{"compound": "IrLu5O12Sc", "space_group": "P1, No. 1", "method": "MACE-MPA-0+D3(BJ) (machine-learned potential)", "vt (polycrystal) [km/s]": 2.719, "Debye temperature from elastic constants [K]": 391.1}